Computed values

formula  space group  functional  result
SrNbO2N  I4/mcm, tetragonal  r2SCAN shifted to the HSE06 gap  calculated optical absorption onset relative to Eg 0.24 eV; threshold energy for direct absorption of 10 per micrometer 2.24 eV; theoretical maximum power conversion efficiency of a 0.5 μm thick solar cell from direct absorption 24.2 %
AgCuVO4  I-4, tetragonal  r2SCAN shifted to the HSE06 gap  calculated optical absorption onset relative to Eg 0.25 eV; threshold energy for direct absorption of 10 per micrometer 2.61 eV; direct optical absorption coefficient α at λ = 589 nm 0.00 per μm; theoretical maximum power conversion efficiency of a 0.5 μm thick solar cell from direct absorption 9.1 %
TiOF  P2/m  r2SCAN+U shifted to the HSE06 gap  calculated optical absorption onset relative to Eg 0.48 eV; threshold energy for direct absorption of 10 per micrometer 2.01 eV; direct optical absorption coefficient α at λ = 589 nm 14 per μm; theoretical maximum power conversion efficiency of a 0.5 μm thick solar cell from direct absorption 18.4 %
RbLiF3  P2_1/c, monoclinic  r2SCAN shifted to the HSE06 gap  calculated optical absorption onset relative to Eg 0.01 eV; threshold energy for direct absorption of 10 per micrometer 2.69 eV; direct optical absorption coefficient α at λ = 589 nm 0.00 per μm; theoretical maximum power conversion efficiency of a 0.5 μm thick solar cell from direct absorption 8.9 %